Calculated properties

MgCdGe2P4 [I-4]; r2SCAN; formation energy -0.28 eV/atom
Hg3MgSSe3 [Pm]; SOGGA11; formation energy -0.47 eV/atom
HfCuZn [#187]; RPA@r2SCAN (remark: doubtful: it includes the strain energy of another functional's geometry); formation energy -0.14 eV/atom
Ba2PtSi [R3m]; r2SCAN; formation energy -0.76 eV/atom
ScTiN [P-6m2]; LDA; formation energy -1.43 eV/atom
Y<sub>2</sub>InCu<sub>3</sub>O<sub>6</sub> [#12]; r2SCAN; formation energy -2.15 eV/atom
Li2CdCl2Br2 [Cmmm]; PET-MAD-S 1.6 (machine-learned potential); formation energy -1.66 eV/atom
SrLaAg<sub>2</sub>Sn<sub>2</sub> [#164]; r2SCAN; formation energy -0.63 eV/atom
W<sub>3</sub>NbSi<sub>8</sub> [#123]; AM05 (remark: doubtful: it includes the strain energy of another functional's geometry); formation energy -0.53 eV/atom
WGa<sub>3</sub> [#25]; HSE06 (remark: doubtful: it includes the strain energy of another functional's geometry); formation energy 0.12 eV/atom
SrCuPtSn<sub>2</sub> [#119]; HSE06; formation energy -0.58 eV/atom
Ba2Cu2Cd2S5 [C2/m]; PET-OMAD-S+D3(BJ) (machine-learned potential); formation energy -1.15 eV/atom
Sr4Zr3PbO12 [Im-3m]; PBEsol; formation energy -2.92 eV/atom
Sr<sub>2</sub>Pd<sub>3</sub>O<sub>5</sub> [#65]; PBEsol; formation energy -1.36 eV/atom
Y<sub>3</sub>BiS<sub>4</sub>Se<sub>2</sub> [#6]; LDA (remark: doubtful: it includes the strain energy of another functional's geometry); formation energy -1.63 eV/atom
Mo<sub>3</sub>S<sub>2</sub>SeTe<sub>3</sub> [#8]; rVV10; formation energy -0.49 eV/atom
VCu3 [Pm-3m]; MACE-MPA-0 (machine-learned potential); formation energy 0.23 eV/atom
HfNb<sub>2</sub>S<sub>6</sub> [#162]; LDA; formation energy -1.53 eV/atom
Sr<sub>2</sub>OBr<sub>2</sub> [#72]; PBEsol; formation energy -2.54 eV/atom
ScInTe<sub>2</sub> [#194]; MACE-MPA-0 (machine-learned potential); formation energy -0.88 eV/atom
AuGePSe [#160]; HSE06; formation energy -0.02 eV/atom
Ga2Al3 [R-3m]; r2SCAN-L (remark: doubtful: it includes the strain energy of another functional's geometry); formation energy 0.09 eV/atom
InBF<sub>4</sub> (indium(I) tetrafluoroborate) [#121]; HSE06; formation energy -2.66 eV/atom
InGa<sub>3</sub>AsSb<sub>3</sub> [#156]; revTPSS (remark: doubtful: it includes the strain energy of another functional's geometry); formation energy -0.07 eV/atom